Li2NiFe2O5 (Cmcm) was studied in r2SCAN+U, where its largest atomic moment equals 3.92 μB, its magnetisation equals 0.00 T and its lead of parallel spins over the best other order equals -173 meV per magnetic atom.
Within r2SCAN+rVV10, the lithium samarium selenide LiSmSe2 (P-3m1) is found to have a formation energy of -1.89 eV/atom.